Computed values

LiBrF6 in R-3m; DFT-LDA; c44: -548.1 GPa
SrNiIn in Pnma; MACE-MPA-0 (machine-learned potential); minimum optical phonon frequency ω_min at the Γ point (imaginary modes negative): 56.20 cm-1
BaMoSbO6 in P312; MN12-L; density of electronic states g(E) within roughly 0.2 eV on either side of the Fermi level: 0.286 states/eV per atom
ordered Cd0.5Zn0.5PbO2 in Imm2; r2SCAN meta-GGA; calculated bandgap energy: 1.73 eV
BiOF in R-3m; WC; calculated bandgap energy: 3.08 eV; vs measured: BiOF (P4/nmm): band gap = 3.6 eV (direct)
XeF4 in I4/m, P = 8 GPa; HSE06+D3; minimum optical phonon frequency ω_min at the Γ point (imaginary modes negative): 184.8 cm-1
Ge4Sb2S7 in R-3m, uniaxially strained by -3% along [1-100], zero transverse strain; r2SCAN+rVV10; strain energy E_s: 7.801 meV/atom; uniaxial stress (+ tensile, − compressive): -3.863 GPa
VPt3 in P63/mmc, spins ferromagnetic; WC; density of electronic states g(E) within roughly 0.2 eV on either side of the Fermi level: 1.025 states/eV per atom; spin polarization ratio near the Fermi energy: 33.47 %; largest local magnetic moment (spin contribution): 0.848 Bohr magnetons; vs measured: VPt3 (phase not stated): ordered moment = 1 μB (for V, 1.7 K, atomically ordered)
PtCo4 in I4/m; DFT-LDA; calculated bandgap energy: 0.00 eV
HfTi2PdNi3Sb4 in Pm; HSE03; calculated bandgap energy: 0.00 eV
Fe6PbSi in R-3m; BEEF-vdW; net magnetization: 1.44 μB per atom
Ti2RuNi2Si5 in I4mm, I4mm-ordered, unlike-pair fraction 69%; r2SCAN meta-GGA; volume per atom: 12.7 Å³/atom